* a-InGaZnO4:O_i, charge -2, as an oxide ion, with O bonded to Zn at 1.92 Å, Zn at 1.97 Å, Zn at 1.99 Å, Zn at 2.00 Å: DFT (r2SCAN) (remark: a learned potential made the glass) highest harmonic wavenumber of the defect's atoms, with the host held 558 cm-1, Bader charge of that O -1.30 e